Formula	Symmetry	Case	Theory	Result
TeAt3	C2/m	-	r²SCAN+rVV10 shifted to the HSE06 gap	direct absorption at 589 nm 34 per μm
HgCdNiF6	P-31c	-	r²SCAN+U	field gradient Vzz (Ni) 0.078 ×10²¹ V/m²; quadrupole coupling size (Ni) 0.306 MHz; highest NQR line (Ni) 0.153 MHz
magnesium perchlorate (Mg(ClO$_4$)$_2$)	P2$_1$/c	-	r²SCAN	rms displacement along one axis at 0 K (Mg) 0.055 Å; rms displacement along one axis at 0 K (Cl) 0.045 Å; rms displacement along one axis at 0 K (O) 0.069 Å
Cu$_3$TaS$_4$(110) [P-43m] on La$_2$Zr$_2$O$_7$(110) [Fd-3m]	-	-	r²SCAN+rVV10	work of separation 0.59 J/m²; interface dipole 3.35 eV
MgOs$_3$B$_4$	Cmcm	p-type conduction	HSE06 with spin–orbit coupling	Seebeck coefficient at 900 K (doping 1e+18 per cm³) -2 μV/K; Seebeck coefficient at 900 K (doping 1e+19 per cm³) -2 μV/K; Seebeck coefficient at 900 K (doping 1e+20 per cm³) -3 μV/K; Seebeck coefficient at 900 K (doping 1e+21 per cm³) -8 μV/K
In6WO12	R-3	Cr on In's site	r²SCAN with HSE06 band edges	zero phonon line (hole capture at charge +1) 1.86 eV
CaPtGe	P2$_1$/c	-	r²SCAN	field gradient Vzz (Pt) 29.2 ×10²¹ V/m²; field gradient's asymmetry (Pt) 0.16
AuTa$_2$Se$_6$	C2/m	197Au Mössbauer parameters	r²SCAN+rVV10	quadrupole splitting (Au) 1.60 mm/s; field gradient Vzz (Au) 15.0 ×10²¹ V/m²; field gradient's asymmetry (Au) 0.21
HfS$_2$/BiClTe van der Waals heterostructure	-	-	r²SCAN+rVV10 with HSE06 band edges	electron barrier from the lower sheet into the upper -0.295 eV
Ca$_3$IrZn	P2$_1$/c	193Ir Mössbauer parameters	r²SCAN	quadrupole splitting (Ir) -2.54 mm/s; field gradient Vzz (Ir) -15.6 ×10²¹ V/m²; field gradient's asymmetry (Ir) 0.57
alpha-GeTe	R3m	-	optB86b-vdW	elastic constant C33 43.8 GPa; elastic constant C44 34.0 GPa; elastic constant C66 38.5 GPa
CaIr$_4$Ge$_2$	P4$_2$/mnm	193Ir Mössbauer parameters	r²SCAN	quadrupole splitting (Ir) -2.14 mm/s; field gradient Vzz (Ir) -13.9 ×10²¹ V/m²; field gradient's asymmetry (Ir) 0.03